bare (100) face of TiN, bis(ethylcyclopentadienyl)ruthenium adsorbed on a full inhibitor layer of N,N-dimethylaniline (bound by PhNMe2 → C8H10N* + ½ H2; 2.2 per nm²), less one molecule per cell,, 1.78 nm² cell / rev-vdW-DF2//r²SCAN+rVV10 (remark: not checked against measurements; its electronic state is in doubt) / non-dissociative adsorption energy (negative if bound) -1.20 eV
B-doped layered hexagonal Al0.75Sc0.25N (8.33% of cation sites, layers held flat), clamped to the wurtzite phase's (0001) plane at +2% biaxial strain, one quasi-random Al32Sc12B4N48 cell / r²SCAN+rVV10 / average QTAIM atomic charge of Al 2.51 e / average QTAIM atomic charge of B 2.25 e / average QTAIM atomic charge of Sc 1.87 e / average QTAIM atomic charge of N -2.33 e
gaseous CuF(OH)⁺, triplet, cation of: fluoro(hydroxo)copper / PBE0-D3(BJ)//ωB97X-D3(BJ) (remark: the singlet is spin-contaminated, so the true gap is probably about twice this; a ground state's spin is unsure) / ΔE(triplet → singlet) excluding zero-point energy 0.05 eV
gas-phase bond cleavage in C6HF5⁻ yielding C6F5 + H⁻, parent molecule: pentafluorobenzene / ωB97M-V//ωB97X-D3(BJ) (remark: not checked against measurements) / 0 K dissociation energy 4.54 eV
alpha-quartz SiO2 (P3221), substitutional S on the O site neighboring substitutional S on the O site, charge 0, atom: S with 2 Si at 2.07 to 2.09 Å, part of the defect / DFT-r2SCAN / S Bader charge q (ground state) -1.38 e
dissociative electron attachment to gas-phase IrBr yielding Br⁻ and Ir / ωB97M-V//ωB97X-D3(BJ) (remark: not checked against measurements) / reaction threshold energy from thermochemistry at 0 K -0.18 eV
thiophene adsorbed on Co(0001), with a full layer of H in fcc hollows, coverage 1.19 per nm², reacted: C4H6S (with H2 from the surface, on Co) / rev-vdW-DF2 (remark: not checked against measurements; other products may be lower) / energy change on reactive adsorption of the gas-phase molecule (negative if exothermic) -0.53 eV
CuAl2 (I4/mcm), one N atom captured by the Al monovacancy, N next to 4 Al, including the vacancy's formation, N taken from N2 gas, removed Al referred to the pure element / DFT-r2SCAN (remark: not checked against measurements) / energy of solution ΔE_sol (ZPE not included) -0.36 eV / dissolution energy including zero-point vibrational energy -0.33 eV
amorphous indium gallium zinc oxide with an atomic ratio of In:Ga:Zn = 5:1:3, Zn atom (bonded to 4 O; 3.45 Å from the defect) at an O vacancy holding one H (charge +1; as H on metal; the missing O was bonded to 2 In, 1 Ga and 1 Zn; nearest metals In at 2.0 Å, In at 2.2 Å, Zn at 2.5 Å, Ga at 2.8 Å and Zn at 3.6 Å) / DFT-r2SCAN (remark: such values missed their lab check; a learned potential made the glass; the structure isn't a minimum in HSE06) / ⁶⁷Zn quadrupolar coupling constant C_Q 17.1 MHz / asymmetry parameter of the nuclear quadrupole interaction 0.59
gaseous SbF5, name: antimony pentafluoride / ωB97M-V without VV10//ωB97X-D3(BJ) (remark: not checked against measurements) / mean static electronic polarizability ⟨α⟩ 5.48 Å3
bixbyite In2O3, substitutional Co on the In site, charge 0, spin 2, on the In site with 6 O at a mean 2.18 Å, about S6 symmetry, nucleus: In with 6 O at 2.13 to 2.24 Å, 3.81 Å from the atom with the most spin, mean of 6 alike / r²SCAN on HSE06 geometries / spin density integrated over the atom's Voronoi cell 0.003 electrons
the gas-phase reaction Ti(vinyl)4 → Ti(vinyl)3 + vinyl / ωB97M(2)//PBE0-D3(BJ) (remark: not checked against measurements) / bond-breaking enthalpy at 298 K 250.0 kJ/mol
bare Cu(100), ordered monolayer of the carboxylic acid C7H6O2 (R-COOH → RCOO* + ½ H2, R = phenyl), 4.51 molecules per nm², 2 per cell / rev-vdW-DF2 (remark: this kind of calculation missed its lab check; such tilts were far too large) / average cant angle of the tails, measured from the surface normal 1 deg
ZnO (P63mc), IDB* inversion domain boundary on (10-10), under 3% compressive strain along the plane's normal, counting the work against that constant stress / DFT-r2SCAN / excess volume per unit fault area, ΔV/A 0.063 Å
amorphous indium gallium zinc oxide with an atomic ratio of In:Ga:Zn = 4:2:3, O atom (bonded to 2 In, 1 Ga and 1 Zn; 3.21 Å from the defect) at an O vacancy (charge +2; the missing O was bonded to 2 In, 1 Ga and 1 Zn; nearest metals In at 2.0 Å, Zn at 2.3 Å, Ga at 2.3 Å, In at 2.7 Å and In at 3.4 Å) / LAK on r²SCAN geometries (remark: such values missed their lab check; a learned potential made the glass; the structure isn't a minimum in HSE06) / ¹⁷O C_Q 2.94 MHz
an O vacancy in amorphous In-Zn oxide (In:Zn = 2:1), 168-atom sample no. 5 / HSE06 (relaxed in HSE06) + transition-state theory with r²SCAN prefactors (remark: a learned potential made the glass; not checked against measurements; corrected for the glass's own relaxation) / log10 diffusion coefficient (cm²/s) of the defect with charge +2 at T = 100 °C -14.9 / log10 diffusion coefficient (cm²/s) of the defect with charge +2 at T = 200 °C -11.8 / log10 diffusion coefficient (cm²/s) of the defect with charge +2 at T = 300 °C -9.8 / log10 diffusion coefficient (cm²/s) of the defect with charge +2 at T = 400 °C -8.4
amorphous In-Zn oxide (In:Zn = 1:3), O atom (bonded to 1 In and 3 Zn; 3.06 Å from the defect) at interstitial H (charge +1; as a hydroxyl; nearest metals Zn at 2.5 Å, Zn at 2.5 Å, Zn at 2.6 Å, Zn at 2.6 Å and Zn at 2.6 Å) / HSE06 on r²SCAN geometries (remark: such values missed their lab check; a learned potential made the glass; includes a lasting rearrangement of the glass) / ¹⁷O C_Q 2.76 MHz
bare a-InGaZnO4 surface, C atom (in C4H10Ga; bonded to 2 H, C and Ga; C-C 1.53 Å, C-Ga 1.99 Å) of reacted GaEt3 (split into C4H10Ga (on O) and C2H5 (on Ga)), coverage 0.86 per nm² / PBEsol ΔSCF on r²SCAN+rVV10 geometries (remark: not checked against measurements; one small patch, and a learned potential made the glass; other products may be lower) / core-level C 1s binding-energy shift (relative to C bonded to 2 H, C and Ga in gaseous GaEt3) -0.25 eV
ZnTe (F-43m), substitutional Ta on the Zn site, with the pure elements as reservoirs / r²SCAN+rVV10 with HSE06 band edges (remark: not checked against measurements) / formation energy (EF = Eg/2) 2.98 eV / equilibrium charge state for a mid-gap Fermi level 1 e
amorphous indium gallium zinc oxide with an atomic ratio of In:Ga:Zn = 1:4:1, Zn atom (bonded to 5 O; 3.78 Å from the defect) at an O vacancy (charge +2; the missing O was bonded to 2 In and 1 Ga; nearest metals Ga at 2.2 Å, In at 2.5 Å, In at 2.6 Å, Ga at 3.1 Å and In at 3.4 Å) / DFT-r2SCAN (remark: not checked against measurements; a learned potential made the glass; without the cell's charged background, about 0.2 eV higher per unit of positive charge; with the core hole its sign may differ) / initial-state ΔBE(Zn 1s) vs. the Zn mean in the defect-free film 0.18 eV / initial-state contribution to the Zn 1s binding energy shift, referenced to the same atom with no defect present 0.10 eV
gas-phase reaction Al(CH3CH(CH3)O)(CH3)2 + cyclo[OSiH2OSiH2OSiH2] → Al(OSiH2OSiH2OSiH2OCH(CH3)2)(CH3)2, second reactant: a molecular model of a siloxane ring of three Si; surface modeled: silica / ωB97M-V//ωB97X-D3(BJ) / Eckart tunnelling correction κ for the highest-energy TS at 100 °C 1 / Eckart tunnelling correction κ for the highest-energy TS at 200 °C 1 / Eckart tunnelling correction κ for the highest-energy TS at 300 °C 1 / Eckart tunnelling correction κ for the highest-energy TS at 400 °C 1
gas-phase reaction HfBr3 → HfBr2 + Br / a collision-limit estimate on CCSD(T)//PBE0-D3(BJ) with Lindemann falloff (remark: not checked against measurements) / common logarithm of an upper bound to k in s⁻¹ at 300 °C, N2 bath gas at 100 Pa -24.5
an isolated pair of neutral C and Mg atoms, lowest electronic state found / scalar-relativistic r²SCAN / splitting between the two lowest-energy electron configurations found (R = 0.25 Å) 0.32 eV / splitting between the two lowest-energy electron configurations found (R = 0.3 Å) 0.33 eV / splitting between the two lowest-energy electron configurations found (R = 0.35 Å) 0.23 eV / splitting between the two lowest-energy electron configurations found (R = 0.4 Å) 0.02 eV / splitting between the two lowest-energy electron configurations found (R = 0.45 Å) 0.46 eV / splitting between the two lowest-energy electron configurations found (R = 0.7 Å) 0.31 eV
H-adsorbed Al(110) (θ = 17.8 H/nm², initially adsorbate-free surface), removal of one surface atom as Al(g), 0.90 nm² cell / rev-vdW-DF2//r²SCAN+rVV10 (remark: not checked against measurements; a rebuilt layer, which a real surface needn't reach; an upper bound) / removal energy at the easiest site found, with any ligands taken from the surface 3.69 eV
gas-phase reaction MoCl5 + Si(OOH)(OSiH3)3 → Mo(OOSi(OSiH3)3)Cl4 + HCl, second reactant: a molecular model of a hydroperoxide; surface modeled: silica / PW6B95-D3(BJ)//ωB97X-D3(BJ) (remark: not checked against measurements; the new group bends back onto the metal, which a surface may not allow) / enthalpy change of the reaction at 298 K -39.3 kJ/mol
freestanding ZrO2 membrane with (112) faces and 8 cation layers, derived from the tetragonal P42/nmc polymorph, indexed on a 3.6 × 3.6 × 5.2 Å cell, at +3% biaxial strain, bare / r²SCAN+rVV10 (remark: not checked against measurements; it may have no barrier to the lower form; only metastable) / surface formation energy (mean of both faces, relative to the equally strained crystal) 1.83 J/m² / relative energy (unstrained monoclinic P21/c bulk taken as zero) 667.6 meV per cation / excess energy over the most stable geometry identified for the same slab 39 meV per cation / magnitude of the vacuum-level step across the film 0.01 eV
CoAl(110)/FE-ZrO2(001) (Pca2_1)/CoAl(110) junction at zero bias (short circuit), 8 cation planes thick, CsCl-type CoAl strained to fit the film, abrupt single-domain model, polarization counted from cubic fluorite / LDA on r²SCAN+rVV10 geometries (remark: not checked against measurements; the electrode is strained by up to 6.5%; sensitive to spin) / electric field across the film thickness (negative when opposing the polarisation) 4.0 MV/cm
otherwise H-passivated Si(001)-2×1 surface, reaction Ge2H6(g) → GeH3* + GeH3* (dissociative adsorption; GeH3 goes to the Si atom and GeH3 to the P atom) at the two atoms of one dimer (bare Si and bare P), 2.36 nm² cell / HSE06-D3(BJ)//r²SCAN+rVV10 with a ωB97M-V cluster correction (remark: not checked against measurements) / adsorption energy before reaction (negative if bound) -0.57 eV
gas-phase dissociation GaH(NEtMe) → Ga(NEtMe) + H / ωB97M-V//ωB97X-D3(BJ) (remark: not checked against measurements) / bond strength (BDE, 0 K) 1.26 eV
a-SiC:H (42 at.% H, Si40C44H60), reaction Si-CH3 + H2O → Si-OH + CH4 of one molecule with one Si-CH3 bond, at one 1.85 Å bond picked for a low transition state, with the attacked Si bonded to 4 C, and the leaving C to 3 H and 1 Si at angles of 105°, 111° and 116° to the bond / transition-state theory on r²SCAN+rVV10 (remark: not checked against measurements; the glass is a bond-switching model; no tunnelling or back reaction) / common logarithm of the preexponential factor A in s⁻¹ (T = 900 °C, zero-point contribution included) 12.5
fragmentation of gaseous Ru(C6H6) into Ru⁻ and C6H6 upon electron attachment / PBE0-D3(BJ)//ωB97X-D3(BJ) (remark: not checked against measurements; an atom's spin-orbit lowering may be too small) / reaction threshold energy from thermochemistry at 0 K 0.99 eV
adsorbed AlH2 on Rh(111) / rev-vdW-DF2 (remark: a bond is so stretched that an adsorbate may be little more than its pieces) / nearest surface Rh distance from adsorbate Al 2.45 Å / nearest surface Rh distance from adsorbate H 1.61 Å / length of the Al–H bond in the adsorbed state 1.59 Å